DD-PBE0 on HSE06 geometries predicts that Cr on Zr's site in monoclinic ZrO2 (P21/c) (charge -1, spin 3/2, about C1 symmetry, nucleus: Cr with 6 O at 1.93 to 2.23 Å, part of the defect and with the most spin) (remark: transition-metal guests' couplings missed their lab check; the orbital term is left out, and may be large) has a ⁵³Cr isotropic HFCC a_iso of 31.2 MHz and a chromium-53 anisotropic hyperfine coupling T (A∥ = a_iso + 2T) of -1.23 MHz.